1. the gas-phase dissociative electron attachment e⁻ + SnCl2(NEtMe) → SnCl2⁻ + NEtMe: CCSD(T)//ωB97X-D3(BJ) (remark: not checked against measurements) thermochemical onset at 0 K -0.51 eV
2. platinum dialuminide [Fm-3m], fluorite, sheared on the (111) plane in the [1-10] direction, all other stresses relaxed to zero: RPBE (remark: not checked against measurements; in r2SCAN an instability sets in before the peak) engineering shear strain at peak shear stress 11.4 %